Calculated properties

orthorhombic SnS in Ama2, (010) surface
functional: r²SCAN+rVV10
surface energy: 0.24 J m-2

tetragonal BiGeO4 in I41/a, (112) surface
functional: r²SCAN+rVV10
surface energy: 0.62 J m-2

SrIr2O4 in P21/m, (10-2) surface
functional: DFT-r2SCAN
surface energy: 1.03 J m-2

Al2(CN2)3 in R-3c, (01-12) surface
functional: DFT-r2SCAN
surface energy: 0.54 J m-2